First-principles data

When YAlSe3 (P2_1/c) is calculated with an estimate of Ce³⁺'s light (r2SCAN+U ΔSCF and a learned potential's force constants, scaled to measurement), the est. Ce(III) 5d-to-4f transition energy in emission is 2.31 eV.
When rhombohedral aluminum carbide is calculated with r2SCAN, the formation energy from the elements is -0.22 eV atom⁻¹. Experiment gives it a formation enthalpy of -51.6 kcal/mol (298 K).
When YZrGa3 (Cmcm) is calculated with r2SCAN, the elongation of the Wulff polyhedron is 1.13, the Wulff shape flatness is 1, the weighted surface energy of the Wulff shape is 1.39 J m⁻², the formation energy ΔE_f for a 5 nm crystallite is -0.500 eV atom⁻¹ and the equilibrium morphology sphericity is 0.93.
We ran r2SCAN+rVV10 on a (111) slab of YAu (Cmcm) and found that its specific surface energy is 1.26 J m⁻².
When Cd2ZnSe3 (Imm2) is calculated with derived from HSE06, and from the study of doping limits (r2SCAN+rVV10, against HSE06's band edges), the energy difference between the n-type and p-type doping limits is 2.62 eV.
When a (20-1) slab of Th2CBr3 (C2/m) is calculated with r2SCAN+rVV10, the specific surface energy is 0.16 J m⁻².
When Ti13In3 (P-6m2) is calculated with r2SCAN (remark: the magnetic order is undecided), the largest atomic magnetic moment is 0.56 μB, the saturation magnetization is 0.01 T, the spin polarization ratio at the Fermi energy (absolute value) is 3 % and the energy by which FM order is favored over the best competing order is -3 meV per magnetic atom.
We ran the study of a defect (r2SCAN, against HSE06's band edges) on Lu_Zr in Zr3O3N2 (Cmcm) and found that its energy of formation of the defect with the Fermi energy at the gap centre, in the growth limit that favours it is 1.37 eV.
We ran r2SCAN on Ca2RuSi2 (C2/m) and found that its volume is 20.8 Å³/atom.
When a dilute Ir solute in Y15IrSi16 (Cmm2) is calculated with r2SCAN (remark: with the Ir on Si), the enthalpy of solution of the dopant is -1.32 eV, the E_sol(dopant) at the solubility limit is 0.42 eV, the volume change per dopant atom is 4.5 Å3 and the solute-vacancy binding energy is -0.22 eV.
When CuGa5Se8 (P-42m) is calculated with HSE06, the calculated band gap is 1.53 eV.
When Pb15CoS48 (Cm) is calculated with r2SCAN+rVV10, the shear elastic modulus is 10 GPa and the E-modulus is 26 GPa.
When ScHfGe4 (Amm2) (face: (1 0 0), rich: Ge) is calculated with r2SCAN, the surface formation energy of the most stable termination of the (100) facet at the upper limit of the germanium chemical potential is 1.17 J m⁻² and the work function of the most stable (100) termination in the Ge-rich limit is 4.16 eV.
When pyrite iron disulfide (Pa-3) (nonmagnetic calculation) is calculated with r2SCAN+rVV10, the calculated band gap is 0.86 eV.
When ordered Mg0.25Zn0.75Te (P-43m) is calculated with r2SCAN (remark: no self-trapped carrier was found), the self-trapping energy for holes is 0.00 eV.
We ran r2SCAN+rVV10 on Sr3In8Sn3 (Immm) and found that its formation energy from the elements is -0.40 eV atom⁻¹.
When magnesium metaborate (MgB2O4) (C2/c) is calculated with r2SCAN (on a learned potential's structures, which DFT didn't relax again where its forces were small, with any size correction from that potential's own relaxations), the E_m(V_O) along the lowest-barrier path is 1.21 eV.
We ran r2SCAN on Ta2Nb4C5 (C2/m) and found that its weighted surface energy of the Wulff shape is 1.99 J m⁻², its area fraction of the dominant facet family in the Wulff shape is 67 %, its Wulff shape flatness is 1.003, its elongation of the Wulff polyhedron is 1.04, its equilibrium morphology sphericity is 0.81 and its formation energy ΔE_f for a 5 nm crystallite is -0.493 eV atom⁻¹.
When YAlTeO6 (P-31c) is calculated with HSE06, the calculated E_g^dir is 5.83 eV.
We ran r2SCAN+rVV10 on HgNi7C32O32 (R3) and found that its density is 2.07 g/cm³, its signed distance to the hull of all other phases (positive above) is 426 meV atom⁻¹ and its E_coh per atom is 5.78 eV atom⁻¹.
When La4Se2Cl3 (P-3m1) is calculated with r2SCAN+rVV10, the E_surf for the lowest-energy termination of the most easily formed face is 0.11 J m⁻² and the work function Φ for the most stable facet and termination is 3.68 eV.
We ran r2SCAN on Sc2Ir2O7 (Fd-3m) and found that its largest atomic magnetic moment is 0.49 μB, its saturation magnetization is 0.19 T, its spin polarization ratio at the Fermi energy (absolute value) is 98 % and its energy by which FM order is favored over the best competing order is 7 meV per magnetic atom.
We ran RPBE on a (001) slab of VNi5Cu2 (I4/mmm) (nonmagnetic calculation) and found that its specific surface energy is 1.45 J m⁻².
When a (110) slab of ZrCoCu (Imma) is calculated with r2SCAN, the specific surface energy is 1.99 J m⁻².